DFT results

Cs2NiXeF6 (I4/mmm), spin-restricted / r2SCAN / volume: 22.2 Å^3/atom